DFT results

Task: estimate the r2SCAN result for rhombohedral magnesium cadmium sulfide Mg$_{4}$CdS$_{5}$ [R3m, rhombohedral].
Answer: shear modulus 20 GPa and Young's modulus 54 GPa

Q: What does r2SCAN give for rhombohedral Na$_{2}$Sn(BO$_{3}$)$_{2}$ [R$\bar{3}$, rhombohedral]?
A: The shear modulus is 51 GPa and the Young's modulus is 129 GPa.